Calculated properties

Task: estimate the rev-vdW-DF2 result for gallium incorporated on the indium sublattice (Ga$_{In}$) (6-fold site) in LaPdIn$_{4}$ [P2$_{1}$/m] (1/16 substitution) (remark: doubtful: it includes the strain energy of another functional's geometry).
Answer: substitution energy 0.14 eV

Task: estimate the DFT (LDA) result for a (11$\bar{2}$0)-oriented slab of CdInSbSe (around 9 Å in thickness, indices relative to the ordered structure's axes, outermost Sb exchanged for Bi).
Answer: ionization energy 4.98 eV

Task: estimate the DFT-r2SCAN result for a neutral vacant cobalt site (Va$_{Co}$) (14-fold site) in Fe$_{5}$Co$_{6}$Si [Immm] (24-atom supercell, referenced to the pure elements).
Answer: defect formation energy 1.74 eV

Task: estimate the HSEsol result for Ta substituting for Pt in CoPt3 [Pm-3m] (1 in 24) (remark: doubtful).
Answer: net spin moment of the cell 23.83 μB

Q: What does HISS give for Ti$_{2}$Rh(110) [I4/mmm] (slab thickness = 10.7 Å)?
A: The density of states within about 0.2 eV of the Fermi level is 0.590 states/eV per atom.

Q: What does HSEsol give for the (100) surface of WZnAl2 [I-4m2] (5.5 Å film) (remark: doubtful: it includes the strain energy of another functional's geometry)?
A: The surface energy is 2.63 J/m2.

Task: estimate the DFT-r2SCAN result for phosphorus incorporated on the nitrogen sublattice (P$_{N}$) (next to 1 Al, 2 Ga and 1 In) in ordered In$_{0.125}$Ga$_{0.625}$Al$_{0.25}$N [C222] (1/16 substitution).
Answer: substitution energy 2.48 eV

Task: estimate the rSCAN result for Y$_{2}$Ga$_{2}$Se(11$\bar{2}$0) [R$\bar{3}$m] (slab thickness = 8.2 Å).
Answer: density of states within about 0.2 eV of the Fermi level 0.465 states/eV per atom

Task: estimate the DFT-r2SCAN result for Ge$_{10}$Si$_{5}$C [Pm].
Answer: lattice constant a 6.663 Å, lattice constant b 3.839 Å and lattice constant c 12.72 Å

Task: estimate the v2-sregTM result for HgBi$_{2}$(10$\bar{1}$1) [P$\bar{3}$m1] (slab thickness = 9.4 Å).
Answer: density of states within about 0.2 eV of the Fermi level 0.316 states/eV per atom

Task: estimate the r2SCAN+D4 result for In3Ga2Al2As7 [P1].
Answer: computed widest gap near the Fermi level 0.933 eV and computed gap between filled and empty levels 0.933 eV

Task: estimate the DFT-PBEsol result for the (110) surface of TaSi2C3 [Cmc21] (14.7 Å film).
Answer: work function 3.45 eV

Task: estimate the DFT-r2SCAN result for silver incorporated on the gold sublattice (Ag$_{Au}$) in AuCu$_{2}$ [I4/mmm] (Ag doping level: 6.25%) (remark: doubtful: the k-mesh, or the interpolation on it, may be too coarse).
Answer: lattice constant a 3.080 Å and lattice constant c 8.549 Å

Q: What does DFT (LDA) give for Zr$_{6}$Ru$_{2}$Li$_{3}$Zn [I4mm] (remark: doubtful: it includes the strain energy of another functional's geometry)?
A: The energy of formation is -0.09 eV/atom.

Task: estimate the DFT-PBEsol result for a (10-10) film of Mg2Ir3Sb (about 8 Å thick (on the ordered crystal's own axes), with Cd for the outermost Mg).
Answer: density of states within about 0.2 eV of the Fermi level 0.633 states/eV per atom

Q: What does vdW-DF-C09 give for a neutral vacant tin site (Va$_{Sn}$) (site 1 of 2) in Sn$_{3}$Se$_{4}$ [R$\bar{3}$m] (28 atoms/cell)?
A: The density of states within about 0.4 eV of the Fermi level is 0.437 states/eV per atom.

Task: estimate the DFT-r2SCAN result for rhodium incorporated on the cobalt sublattice (Rh$_{Co}$) in Mg$_{2}$Co$_{3}$CuO$_{8}$ [R3m] (1/6 substitution).
Answer: net spin moment of the cell 4 μB and largest spin moment on one atom 0.567 μB

Q: What does DFT-PBEsol give for a neutral Ba vacancy (9-fold site) in Ba2AlTe4 [P21/m] (28-atom cell, from the pure elements) (remark: doubtful)?
A: The defect formation energy is 5.25 eV.

Q: What does DFT-r2SCAN give for a neutral lanthanum antisite on the gold site (La$_{Au}$) in SrLaAuSTe$_{2}$ [Cmcm] (36-atom supercell, referenced to the pure elements)?
A: The defect formation energy is -0.42 eV.

Q: What does DD-RSH-CAM+SOC give for ordered KNaSe$_{0.5}$Te$_{0.5}$ [P4mm]?
A: The computed widest gap near the Fermi level is 3.377 eV and the computed gap between filled and empty levels is 3.377 eV.

Task: estimate the DFT-PBEsol result for nickel incorporated on the iridium sublattice (Ni$_{Ir}$) in IrCoPt [I4mm] (1/18 substitution).
Answer: density of states within about 0.4 eV of the Fermi level 1.243 states/eV per atom, spin polarisation near the Fermi level -2.27 % and largest spin moment on one atom 1.654 μB

Q: What does DFT-r2SCAN give for a neutral Zr-on-In antisite in Zr4Au3In [P4/mmm] (32-atom cell)?
A: The mean outward shift of the defect site's first shell of neighbours is 0.005 Å and the largest shift of a host atom is 0.035 Å.

Task: estimate the DFT-HSE06 result for the (100) surface of YRh2Zn4 [P42/mnm] (3.7 Å film) (remark: doubtful: it includes the strain energy of another functional's geometry).
Answer: surface energy 1.36 J/m2

Q: What does DFT-PBEsol give for ordered Ti$_{2}$Ta$_{0.5}$Nb$_{0.5}$P [Amm2]?
A: The volume is 15.1 Å³/atom.